DFT results

Task: estimate the HSE06 result for the (110) surface of Ag2GeSbS4 [Pmn21] (10.3 Å film).
Answer: CBM depth below vacuum 3.27 eV

Task: estimate the r2SCAN+D3(BJ)-ATM result for the (110) surface of cubic F6OsRb2 [Fm-3m] (t_film = 12.2 Å).
Answer: CBM depth below vacuum 4.31 eV

Task: estimate the HISS result for a sheet of ScI3 [R-3] (4 layers).
Answer: CBM depth below vacuum 3.57 eV

Q: What does LDA give for the (11-20) surface of trigonal HgS3Zn2 [P3m1] (t_film = 3.9 Å)?
A: The CBM depth below vacuum is 3.51 eV.

Q: What does TPSS give for the (010) surface of PbSnSSe [P21/m] (4.2 Å film)?
A: The CBM depth below vacuum is 3.23 eV.

Q: What does r2SCAN give for the (001) surface of orthorhombic Ag2O4Se [Fddd] (t_film = 12.5 Å)?
A: The CBM depth below vacuum is 5.38 eV.

Task: estimate the PBEsol result for the (010) surface of monoclinic NO3Sc3 [P2_1/m] (t_film = 6.3 Å).
Answer: CBM depth below vacuum 2.39 eV

Q: What does PBEsol give for the (010) surface of monoclinic CKN [Cc] (t_film = 8.7 Å)?
A: The CBM depth below vacuum is 0.92 eV.

Task: estimate the HSE06 result for the (100) surface of tetragonal PbS5Sn4 [I4] (t_film = 13.7 Å).
Answer: CBM depth below vacuum 3.28 eV

Q: What does HISS give for a thin (100)-oriented layer of F3GeK (thickness ≈ 14 Å, indices referred to the ordered cell)?
A: The CBM depth below vacuum is 1.29 eV.

Task: estimate the LDA result for the (11-20) surface of rhombohedral Mg2STe4Zn3 [R3m] (t_film = 8.6 Å).
Answer: CBM depth below vacuum 3.36 eV

Q: What does r2SCAN give for the (010) surface of RbBr2Cl [Cm] (5.1 Å film)?
A: The CBM depth below vacuum is 4.14 eV.